Computed values

NiSc2As (001) in P21/m, no. 11 / r2SCAN+rVV10 / surface energy γ: 1.51 J m⁻²
sulvanite Cu3NbTe4 in P-43m, (100) surface / r²SCAN / surface energy γ: 0.41 J m⁻²
Ga11Se16 in P-4m2, (111) surface / r²SCAN / surface energy γ: 0.21 J m⁻²
HgCs6O2 (0001) in P-31m, no. 162 / r2SCAN+rVV10 / surface energy γ: 0.16 J m⁻²
naldrettite (Pd2Sb), (131)-oriented surface / r²SCAN / surface energy γ: 0.92 J m⁻²
Li2SrAg2 in P4/mmm, (110) surface / r²SCAN / surface energy γ: 0.60 J m⁻²
SnInS3 (11-20) in R-3, no. 148 / r2SCAN+rVV10 / surface energy γ: 0.32 J m⁻²
BeCaSe2 (102) in I-42d, no. 122 / r²SCAN (remark: perhaps lowered by a distortion) / surface energy γ: 0.39 J m⁻²
V2Ti2O7 (001) in P-1, no. 2 / r²SCAN / surface energy γ: 1.20 J m⁻²
calcium ferrite (Fe2CaO4), (110)-oriented surface / r²SCAN / surface energy γ: 1.17 J m⁻²
ScBiO4 (001) in P21212, no. 18 / r²SCAN / surface energy γ: 1.11 J m⁻²
AgBSe2 (110) in I-42d, no. 122 / r²SCAN / surface energy γ: 0.18 J m⁻²